Computed values

rev-vdW-DF2 predicts that Ni(111) with adsorbed CH3CH(C)NCHCNC(CH)CH2 has a shortest C–Ni bond length between adsorbate and surface of 1.83 Å, a shortest N–Ni bond length between adsorbate and surface of 1.89 Å, a longest C-C bond length in the adsorbate of 1.53 Å and a maximum C-N bond length within the adsorbate of 1.49 Å.
rev-vdW-DF2 predicts that CH3NCH adsorbate on Ni-terminated δ-Ni2Si(100) (lattice axes b < a < c) has a shortest C–Ni bond length between adsorbate and surface of 1.88 Å, a shortest N–Ni bond length between adsorbate and surface of 1.93 Å, a maximum C-H bond length within the adsorbate of 1.11 Å and a maximum C-N bond length within the adsorbate of 1.46 Å.
rev-vdW-DF2 predicts that CH3C(CH)NC(CH3)N on Al/Ni-terminated NiAl(110) has a shortest C–Ni bond length between adsorbate and surface of 1.98 Å, a shortest C–Al bond length between adsorbate and surface of 2.21 Å, a shortest N–Al bond length between adsorbate and surface of 1.88 Å, a shortest N–Ni bond length between adsorbate and surface of 1.95 Å, a longest C-C bond length in the adsorbate of 1.51 Å and a maximum C-N bond length within the adsorbate of 1.39 Å.